DFT-HSE06 run on Ti2NbGe2 (space group P4/mbm), Va_Ge^0 center, 40-atom supercell, referenced to the pure elements (remark: doubtful: it includes the strain energy of another functional's geometry) finished: defect formation energy = 3.53 eV
DFT (LDA) run on ordered In0.5Al0.5S (space group I4/mcm) finished: atomic volume = 21.5 A^3/atom
DFT-HSE06 run on La3Pd3Ge(010) surface (space group Imm2), slab thickness = 8.6 Å finished: theoretical band gap = 0.00 eV
DFT-PBEsol run on In7N6As (space group P1), O_N center (site 3 of 6), 1 of 12 replaced finished: ΔE_sub = -2.21 eV
DFT-r2SCAN run on Pb3O4 (space group Pbam), Sn_Pb center (site 1 of 2), 1 of 12 replaced finished: lattice parameter a = 6.951 Å, cell parameter along the b axis = 9.897 Å, unit-cell parameter c = 3.415 Å, average nearest-neighbor distance at the 6-coordinate dopant site = 2.110 Å, ΔV_atom/V_atom = -1.554 %
PBEsol+DMFT run on K2Pd2CoS4 (space group Fmmm) finished: largest long-lived d-shell local moment in the paramagnetic state = 1.143 Bohr magnetons, maximum short-time (τ = 0) d-shell moment = 1.568 Bohr magnetons
DFT-HSE06 run on B20 NiSi, vanadium dopant on a Si site, 1 of 16 replaced (remark: doubtful: it includes the strain energy of another functional's geometry) finished: ΔE_sub = -0.26 eV
r²SCAN+D3(BJ)+SOC run on LuLi3Ag2 (space group C2/m) finished: mean density of states in a window of roughly ±0.4 eV centred on E_F = 0.496 states/eV per atom
PBEsol+DMFT run on tetragonal SrCuO2 finished: largest long-lived d-shell local moment in the paramagnetic state = 0.165 Bohr magnetons, maximum short-time (τ = 0) d-shell moment = 0.749 Bohr magnetons
DFT-HSE06 run on PtCoO2 (space group R-3m), Mg substituting for Co, 1 in 7 finished: mean density of states in a window of roughly ±0.4 eV centred on E_F = 0.090 states/eV per atom
DFT-r2SCAN run on LiScNiSi (space group F-43m), Va_Ni^0 center, 32 atoms/cell finished: average outward movement of the atoms coordinating the defect site = -0.049 Å, maximum atomic displacement in the host lattice = 0.149 Å
HISS run on InCu3Au4Sn4 (space group C2/m) finished: mean density of states in a window of roughly ±0.4 eV centred on E_F = 0.281 states/eV per atom
DFT-HSE06 run on UNi3Pt2 (space group Imm2) (remark: doubtful: it includes the strain energy of another functional's geometry) finished: ΔE_mix vs. F-43m UPt5 and F-43m UNi5 = 5.609 meV per atom
rMS-RPBEl run on Fe2PdB2 (space group P4/mbm) finished: atomic volume = 9.6 A^3/atom
r²SCAN+SOC run on Ag5Cu (space group P4/mmm), Va_Ag^0 center (site 3 of 3), 24 atoms/cell finished: mean density of states in a window of roughly ±0.4 eV centred on E_F = 0.267 states/eV per atom
rVV10 run on ZrSnSe4 (space group P21/m), sheet, 1 layer finished: cleavage energy E_cl = 0.37 J/m^2